Within DFT-r2SCAN, migration of the S interstitial in Ru2Al3 (I4/mmm, no. 139) (highest saddle point along the three-dimensional migration path, S adjacent to 2 Al and 3 Ru) is found to have a shortest S-Al distance of 2.08 Å, a shortest S-Ru distance of 2.08 Å, a distance of S from the nearest ideal Al site of 1.52 Å and a length of S's hop of 2.05 Å.